First-principles data

Within r2SCAN+rVV10, B2H6 on the bare titanium (0001) surface (coverage 0.84 per nm², reacted: split into BH2 (on Ti), BH3 (on Ti) and H (on Ti), 3 B-H bonds opened) (remark: this method missed its lab check; the slab's magnetism is unchecked; the slab's magnetism is probably much exaggerated) is found to have a reactive adsorption energy from the gas (negative if exothermic) of -4.70 eV. AlMe2(OiPr) adsorbed on bare θ-TaN(0001), ending in Ta (coverage 1.12 per nm², reacted: split into AlC5H12O (on Ta) and H (on Ta), 1 C-H bond opened) was studied in rev-vdW-DF2 (remark: the same calculation in r2SCAN+rVV10 missed its lab check; counts from the monomer, though the vapour can be largely dimers; the surface is metastable, as it has a lower form; other products may be lower), where its reactive adsorption energy from the gas (negative if exothermic) equals -4.80 eV. GaMe3 adsorbed on GaN(10-10), with one F on each top Ga and one H on each top N (coverage 1.01 per nm², reacted: split into GaC2H6F (with F from the surface, on F) and CH3 (on Ga), 1 Ga-C bond opened) was studied in RPBE-D3//r2SCAN+rVV10 (remark: not checked against measurements; other products may be lower), where its reactive adsorption energy from the gas (negative if exothermic) equals -1.46 eV. ClF3 adsorbed on bare GaAs(110) (coverage 0.74 per nm², reacted: split into Cl (on As), F (on As) and 2 × F (on Ga), 3 Cl-F bonds opened) was studied in r2SCAN+rVV10 (remark: this method missed its lab check), where its reactive adsorption energy from the gas (negative if exothermic) equals -8.53 eV. Within rev-vdW-DF2//r2SCAN+rVV10, adsorbed F2 on fluorinated bixbyite-phase In2O3(111) with a bridging F density of 3.4 nm⁻² (coverage 0.56 per nm², reacted: split into 2 × F (on In), 1 F-F bond opened) (remark: not checked against measurements; other products may be lower) is found to have a reactive adsorption energy from the gas (negative if exothermic) of -2.85 eV. α-cristobalite SiO2(101) with 4.9 NH2 per nm² and adsorbed HBr (coverage 0.61 per nm², reacted: split into Br (unbound) and H (on N), 1 Br-H bond opened) was studied in HSE06-D3//r2SCAN+rVV10 (remark: not checked against measurements; the surface is metastable, as it has a lower form; other products may be lower), where its reactive adsorption energy from the gas (negative if exothermic) equals -1.01 eV. GaEt3 adsorbed on bare β-Si3N4(0001) (coverage 0.67 per nm², reacted: split into GaC2H5 (on N) and 2 × C2H5 (on Si), 2 Ga-C bonds opened) was studied in rev-vdW-DF2//r2SCAN+rVV10 (remark: not checked against measurements; the surface is metastable, as it has a lower form; other products may be lower), where its reactive adsorption energy from the gas (negative if exothermic) equals -5.22 eV. SiH2Cl2 on unterminated 4H-SiC(11-20) (coverage 0.93 per nm², reacted: split into SiH2Cl (on C and Si) and Cl (on Si), 1 Si-Cl bond opened) was studied in HSE06-D3//r2SCAN+rVV10 (remark: the same calculation in r2SCAN+rVV10 missed its lab check; other products may be lower), where its reactive adsorption energy from the gas (negative if exothermic) equals -3.66 eV.